First-principles data

DFT-r2SCAN run on TiNb2Rh3 (space group P4/mmm, no. 123) (remark: without LO-TO splitting) finished: highest-frequency Γ mode without LO–TO splitting = 287 cm-1